First-principles data

* In₂Al₃As₅ [I-4m2]: r2SCANh volume 24.8 Å³/atom
* TbPbSn₂ [P4/mmm]: r2SCAN+rVV10 volume 26.5 Å³/atom
* NaLiC12 [Immm]: DFT (r2SCAN) volume 9.4 Å³/atom
* Si2B3O6N [R32]: DFT (r2SCAN) volume 12.1 Å³/atom
* NaLi4F5 [Cmc21]: DFT (r2SCAN) volume 10.8 Å³/atom
* NaSrTiReO₆ [P4mm]: DFT (r2SCAN) volume 11.7 Å³/atom
* Tl₂NiTiO₆ [P2₁/c]: r2SCANh volume 11.2 Å³/atom
* La3CuO6 [P2/m]: r2SCAN+U volume 14.9 Å³/atom